compound	symmetry	system	functional	remark	1/(e·abs(mean RH)) at 295 K [×10²² cm⁻³]	295 K Hall mobility per nm of MFP [cm2/V·s]
Mo₆SbS₈	R3̄	r2SCAN-relaxed structure	LAK + Boltzmann transport with a constant mean free path	the same calculation in r2SCAN missed its lab check; so anisotropic that a polycrystal's value can lie far from the mean	0.747	1.90
fluorite-type niobium dihydride	Fm3̄m	r2SCAN-relaxed structure	PBEsol + Boltzmann transport with a constant mean free path	the same calculation in r2SCAN missed its lab check	4.64	1.64
MoSi2-type Ti2Pd	I4/mmm	r2SCAN structure	r2SCAN + Boltzmann transport with a constant mean free path	this method missed its lab check; the bands' parts of the mean Hall coefficient nearly cancel, so unequal scattering could change even its sign	19.8	0.282
Bi₂GaLa	P6/mmm	r2SCAN-relaxed structure	HSE06 + Boltzmann transport with a constant mean free path	the same calculation in r2SCAN missed its lab check; without dispersion, so weakly bound layers or chains may lie too far apart; so anisotropic that a polycrystal's value can lie far from the mean	0.604	3.14
Tl₅Y₃	Cmcm	r²SCAN geometry, b < a < c setting	LAK + Boltzmann transport with a constant mean free path	the same calculation in r2SCAN missed its lab check	2.05	1.29
Hf5Ge3	P63/mcm	r2SCAN structure	HSE06 + Boltzmann transport with a constant mean free path	the same calculation in r2SCAN missed its lab check	1.94	1.33
Li2MgIn	Fm-3m	r2SCAN structure	r2SCAN + spin-orbit coupling + Boltzmann transport with a constant mean free path	the same calculation in r2SCAN missed its lab check	5.25	1.01
NiNbB	Cmcm	r²SCAN meta-GGA geometry, axes labelled b, a, c from longest to shortest	HSE06 + Boltzmann transport with a constant mean free path	the same calculation in r2SCAN missed its lab check; the mean Hall coefficient's sign depends on the scattering that is assumed; so anisotropic that a polycrystal's value can lie far from the mean	2.44	1.32
ordered Mg₀.₇₅Hg₀.₂₅	P6₃/mmc	r2SCAN-relaxed structure	r2SCAN + spin-orbit coupling + Boltzmann transport with a constant mean free path	the same calculation in r2SCAN missed its lab check	0.950	3.10
divanadium phosphide (V₂P)	Pnma	r²SCAN geometry, b < a < c setting	HSE06 + Boltzmann transport with a constant mean free path	the same calculation in r2SCAN missed its lab check	3.60	1.34
Co₂MoB₄	Immm	relaxed using the r2SCAN functional, a the shortest axis and c the longest	LAK + Boltzmann transport with a constant mean free path	the same calculation in r2SCAN missed its lab check	4.60	0.926
Al3Ir	P63/mmc	r2SCAN structure	r2SCAN + spin-orbit coupling + Boltzmann transport with a constant mean free path	the same calculation in r2SCAN missed its lab check	3.04	0.731